First-principles data

1. 4H-SiC (P63mc), Mg on Si's site next to P on Si's site, 4H polytype, charge +1, spin 1, on the quasi-cubic site of Si and the quasi-cubic site of Si, about C1 symmetry: r2SCAN on HSE06 geometries (remark: such values missed their lab check; not corrected for spin contamination; D's sign means little) zero-field splitting D (spin-spin part only) 1413 MHz, size of the zero-field splitting E (spin-spin part only) 468 MHz